First-principles data

Compound  Symmetry  Case  Method  Calculated minimum direct band gap [eV]
Mg₂ZnO₃  I4/mmm  uniaxial [110] strain of +2.4%, laterally clamped  GW (G₀W₀@r²SCAN)  5.541
Ga₆N₅P  P31m  lattice parameters set to Al₆N₅P values  DFT (LDA)  1.789